compound & space group & system & theory & remark & result \\
\hline
Sc$_{6}$PAs$_{5}$ & C2/m, monoclinic & (010) surface, 17.1 Å film & DFT (LDA) & - & work function 4.42 eV \\
SiGe$_{2}$N$_{4}$ & P2$_{1}$/m, monoclinic & (010) surface, 6.0 Å film & DFT-PBEsol & - & ionization potential 6.25 eV \\
MgCd$_{2}$HgTe$_{4}$ & R3m, rhombohedral & (11-20) surface, 11.5 Å film & DFT-HSE06 & - & computed band gap 1.87 eV \\
W$_{2}$Se$_{3}$Te & P-6m2, hexagonal & I replacing Se (site 3 of 3), 1 in 18 & rVV10 & - & computed widest gap near the Fermi level 0.239 eV; computed gap between filled and empty levels 0.000 eV \\
BaGd$_{2}$O$_{4}$ & Fd-3m, cubic & neutral Ba self-interstitial, 28-atom cell & DFT-r2SCAN & doubtful & net spin moment of the cell 56.56 μB; largest spin moment on one atom 6.934 μB \\
SbFeO$_{2}$F$_{2}$ & C2/c, monoclinic & - & DFT-PBEsol & - & largest spin moment on one atom 3.839 μB \\
Sc$_{5}$Ge$_{3}$ & P6$_{3}$/mcm, hexagonal & Au replacing Sc (8-fold site), 1 in 20 & DFT-HSE06 & - & substitution energy 1.54 eV \\
MgAuF5 & P-1 & neutral Au vacancy, 28-atom cell & DFT-r2SCAN & - & net spin moment of the cell 1 μB; largest spin moment on one atom 0.555 μB \\